Computed values

formula	space group	system	theory	result
tetragonal TaAuCu	P4/nmm, tetragonal	-	TM	D(E) averaged from about 0.2 eV below to about 0.2 eV above EF 0.396 states/eV per atom
orthorhombic Ta4Pd	Fmmm, orthorhombic	-	r²SCAN	D(E) averaged from about 0.2 eV below to about 0.2 eV above EF 0.995 states/eV per atom
CrV2WN4	P-6m2	+1.5% uniaxial strain along [0001]	optB88-vdW	D(E) averaged from about 0.2 eV below to about 0.2 eV above EF 0.583 states/eV per atom
tetragonal ZrZn2Sb	I-4m2, tetragonal	-	LDA	D(E) averaged from about 0.2 eV below to about 0.2 eV above EF 0.368 states/eV per atom; average vF 5.285 10⁵ m/s